{"formula": "an isolated pair of neutral Li and Pb atoms", "case": "lowest electronic state found, head-on collision, by centre-of-mass energy", "xc": "scalar-relativistic MP2", "remark": "not checked against measurements", "distance of closest approach (at 300 eV) [Å]": 0.567, "distance of closest approach (at 1000 eV) [Å]": 0.3669, "distance of closest approach (at 3000 eV) [Å]": 0.2283}
{"formula": "amorphous In-Ga-Zn oxide (In:Ga:Zn = 1:1:4)", "case": "Zn atom (bonded to 4 O; 2.74 Å from the defect) at interstitial H (charge -1; as a hydroxyl; nearest metals Ga at 2.5 Å, Zn at 2.6 Å, Zn at 2.6 Å, In at 2.6 Å and Zn at 2.7 Å)", "xc": "HSE06 on r²SCAN geometries", "remark": "such values missed their lab check; a learned potential made the glass; it may ionize in a larger cell; metals trap two of the electrons, and in HSE06 such forms are almost never as stable as charge +1", "quadrupole coupling C_Q of ⁶⁷Zn [MHz]": -15.2}
{"formula": "CH2CC(C)CHCHC adsorbed on NiSi(111) exposing both Ni and Si atoms", "xc": "optB88-vdW//rev-vdW-DF2", "remark": "the same calculation in rev-vdW-DF2 missed its lab check", "formation energy (against CH4(g) and H2(g)) [eV]": 8.84}
{"formula": "clean Ru(0001)", "case": "acetone adsorbed, 1.01 nm² cell", "xc": "r²SCAN+rVV10", "change in the cell's dipole moment on adsorption (positive if its positive end points outward) [e Å]": 0.29, "change in work function on adsorption [eV]": -0.53, "zero-point correction to the adsorption energy [eV]": 0.00, "harmonic entropy of adsorption (250 °C, 1 bar) [J/(mol K)]": -199}
{"formula": "low-density amorphous structure of InGaZnO4 at 5.53 grams per cubic centimetre", "case": "O atom (neighbours Ga at 1.85 Å (which has 4 O), Ga at 1.89 Å (4 O), Zn at 2.03 Å (4 O); 2.53 Å from the defect) at an O vacancy (charge +2; the missing O was bonded to 1 In, 1 Ga and 1 Zn; nearest metals Zn at 2.4 Å, In at 2.5 Å, Ga at 2.7 Å, Zn at 3.0 Å and In at 3.2 Å)", "xc": "DFT (r2SCAN)", "remark": "not checked against measurements; a learned potential made the glass; without the cell's charged background, about 0.2 eV higher per unit of positive charge; with the core hole its sign may differ", "initial-state O 1s binding-energy shift (relative to its element's mean in the defect-free film) [eV]": 1.20, "initial-state O 1s binding-energy shift (relative to the same atom without the defect) [eV]": 0.67}
{"formula": "clean Mo(110)", "case": "inhibitor layer of benzotriazole (bound by benzotriazole → C6H5N3*), 1.54 nm² cell", "xc": "optB88-vdW//r²SCAN+rVV10", "remark": "r2SCAN+rVV10 missed its lab check on layers' densities and losses; sensitive to the site", "saturation coverage (until sites run out or further molecules gain over 2.2 eV less than the first) [molecules per nm²]": 2.0}
{"formula": "monoclinic HfO2", "sg": "P21/c", "case": "nitrogen interstitial defect", "xc": "r²SCAN with HSE06 band edges", "remark": "a lower state may be missing; a charge may not be stable", "zero phonon line (electron capture at charge 0) [eV]": 3.18, "relaxation energy (electron capture at charge 0) [eV]": 1.57, "emission width at 300 K (electron capture at charge 0) [eV]": 0.80}
{"formula": "(2×1)-reconstructed Si(100) surface with each dimer atom capped by a single F", "case": "etch step (*Si)2(*SiF)SiF + H2O(g) + H2O(g) → (*Si)2(*SiF)Si(OH) + HF(g) + H2O(g) (H2O replacing F, with a second H2O as the proton's relay), 1.18 nm² cell", "xc": "rev-vdW-DF2//r²SCAN+rVV10", "remark": "r2SCAN+rVV10 missed its lab check on barriers; the saddle covers only part of the step", "activation barrier (from the adsorbed state) [eV]": 0.32, "transition-state energy (relative to the separated reactants) [eV]": -0.74, "reverse barrier (from the adsorbed products) [eV]": 0.11, "overall barrier (largest rise from any state to a later one, desorption included) [eV]": 1.33}
{"formula": "beta-Ga2O3", "sg": "C2/m", "case": "magnesium substituting for gallium, charge +1, spin 1, on the Ga site with 6 O at a mean 2.00 Å, about C1 symmetry, nucleus: Ga with 4 O at 1.81 to 1.90 Å, 3.34 Å from the atom with the most spin", "xc": "hybrid DFT (HSE06)", "remark": "the isotropic part lacks core polarization", "principal ⁶⁹Ga hyperfine value (smallest in size) [MHz]": -28.7, "principal ⁶⁹Ga hyperfine value (middle in size) [MHz]": -29.1, "principal ⁶⁹Ga hyperfine value (largest in size) [MHz]": -30.4}
{"formula": "α-quartz SiO2", "sg": "P3221", "case": "Cr on Si's site, charge -2, spin 2, about C2 symmetry, nucleus: O with 2 Si at 1.60 to 1.63 Å, 3.47 Å from the atom with the most spin, mean of 2 alike", "xc": "hybrid DFT (HSE06)", "isotropic ¹⁷O hyperfine coupling a [MHz]": -0.13, "axial ¹⁷O hyperfine coupling b (A∥ = a + 2b) [MHz]": -0.27, "quadrupole coupling eQVzz/h of ¹⁷O [MHz]": -5.37, "field-gradient asymmetry η": 0.34, "net spin on the atom (in its Voronoi cell) [electrons]": 0.003, "net p spin on the atom (in its PAW sphere) [electrons]": 0.001}
{"formula": "gas-phase ligand exchange between RhF6 and AlH3 to form RhHF5 and AlH2F", "xc": "r²SCAN-D4//ωB97X-D3(BJ)", "remark": "not checked against measurements; a species has a lower, rearranged form", "reaction enthalpy at 298 K [kJ/mol]": -208.2}
{"formula": "amorphous In-Ga oxide (In:Ga = 3:1)", "case": "Ga atom (bonded to 4 O at 1.83 to 1.88 Å) (the lower in coupling of 2 such), defect-free, quenched sample 2", "xc": "DFT (r2SCAN)", "remark": "such values missed their lab check; a learned potential made the glass", "quadrupole coupling C_Q of ⁷¹Ga [MHz]": 6.3, "field-gradient asymmetry η": 0.87}